First-principles data

formula	symmetry	case	method	remark	result
magnesium cyanamide (MgCN2)	#166	zirconium at the magnesium position (ZrMg), 1-in-16 replacement	DFT-r2SCAN	-	lattice parameter along the a axis 3.262 Å; unit-cell edge length c 14.23 Å; average nearest-neighbor distance at the 6-coordinate dopant site 2.289 Å; relative change in mean atomic volume 1.185 %
Ba2Pd6GaAl (11-20) surface	#148	slab thickness = 10.0 Å	DFT-HSE06	-	mean density of states in a window of roughly ±0.2 eV centred on EF 0.293 states/eV per atom
YCu2Sb2S2O4	#139	-	MS0	-	mean density of states in a window of roughly ±0.4 eV centred on EF 0.284 states/eV per atom
Fe2PtNi	#139	neutral vacancy on the iron sublattice (VFe), supercell size: 32 atoms, reference: pure elements	DFT-HSE06	doubtful: it includes the strain energy of another functional's geometry	formation enthalpy 1.19 eV